Simulation summary

When a cadmium–arsenic defect pair (CdGa–AsN) in wurtzite GaN (charge 0, spin 1/2, about Cs symmetry, nucleus: Cd with 3 N at 2.12 to 2.13 Å and 1 As at 2.47 Å, part of the defect, 2.47 Å from the atom with the most spin) is calculated with r2SCAN on HSE06 geometries (remark: the isotropic part lacks core polarization), the A_iso(¹¹¹Cd) is 243 MHz and the b(¹¹¹Cd) [A∥ = a + 2b] is -71.8 MHz.